{"formula": "BiInO2", "sg": "No. 166", "xc": "r2SCAN+rVV10", "bulk modulus B [GPa]": 129}
{"formula": "VF3", "sg": "R-3c", "xc": "hybrid DFT (HSE06)", "computed bandgap energy [eV]": 3.38}
{"formula": "SnVO4", "sg": "P2/c", "xc": "hybrid DFT (HSE06)", "computed Eg^dir [eV]": 2.53, "density ρ [g/cm³]": 6.07, "decomposition energy ΔEd (compound minus competing phases) [meV per atom]": 49}
{"formula": "BaNb2O3(PO4)2", "sg": "No. 166", "xc": "AFQMC on cohesion (against r2SCAN)", "AFQMC correction to E_coh [eV atom⁻¹]": -0.01}
{"formula": "Fe7Al3", "sg": "R-3m", "xc": "the RPA on the volume (on r2SCAN's orbitals)", "V_RPA [Å3/atom]": 12.43}
{"formula": "Rb2S5", "sg": "P212121", "xc": "hybrid DFT (HSE06)", "computed Eg^dir [eV]": 2.85}
{"formula": "Al2GeTe", "sg": "No. 122", "xc": "DFT (r2SCAN)", "density ρ [g/cm³]": 3.94, "decomposition energy ΔEd (compound minus competing phases) [meV per atom]": -5, "cohesive energy of the solid [eV atom⁻¹]": 3.60}
{"formula": "Cu2CoTeO6", "sg": "No. 24", "xc": "r2SCAN+U", "computed bandgap energy [eV]": 1.28}